First-principles data

Q: What does PBEsol give for Rb2H2S in No. 15?
A: The CBM effective mass is 0.58 m₀.

Task: estimate the LDA result for Al2IrRhBa in No. 119.
Answer: density of states within about 0.2 eV of the Fermi energy 0.260 states/eV per atom